Formula  System  Theory  Remark  Result
amorphous HfO2 with 6.7 OH per nm²  tricarbonyl(trimethylenemethane)ruthenium adsorbed on a full inhibitor layer of acetylacetone (enol) (bound by Hacac + OH* → C5H7O2* + H2O; 3.3 per nm²), less one molecule per cell,, 1.19 nm² cell  transition-state theory on HSE06-D3(BJ)//r²SCAN+rVV10  not checked against measurements; one patch of a glass that a learned potential made; with estimated vibrations  common logarithm of k_des in s⁻¹ for the molecularly adsorbed species leaving intact at 150 °C 12.2
ZnO  C-for-Zn substitution, off-centre C configuration, q = +2, n_def = 1 × 10^20 cm^-3, phonon–electron scattering omitted  r²SCAN + T-matrix and Boltzmann transport  this method missed its lab check on dopants that give free carriers; rough, as an atom is too loosely held to be harmonic  mean phonon-defect scattering rate τ⁻¹ at 1.5 THz from the mass perturbation VM alone 0.51 ns⁻¹; mean phonon-defect scattering rate τ⁻¹ at 2 THz from the mass perturbation VM alone 1.5 ns⁻¹; mean phonon-defect scattering rate τ⁻¹ at 3 THz from the mass perturbation VM alone 11 ns⁻¹; mean phonon-defect scattering rate τ⁻¹ at 4 THz from the mass perturbation VM alone 30 ns⁻¹